Formula	Space group	Theory	Mean distance from the Se site to its first shell of neighbours [Å]
HfSe₂	P2₁/c	DFT-PBEsol	2.707